SnPbBi4Te8, sheet | GLLB-SC | computed minimum direct band gap 0.374 eV
rhombohedral Al1 B1 P1 Sb1 (R3m), at 4 GPa | PBEsol | computed energy gap 0.00 eV
LiNbO3-type ZnSnO3 (R3c) | rigid-ion Morse (force field) | atomic volume 11.0 Å³/atom
tetragonal In1 Li1 S1 (P4/mmm) | MACE-MPA-0 (machine-learned potential) (remark: without LO-TO splitting) | maximum zone-center phonon frequency (no LO-TO splitting) 299 cm^-1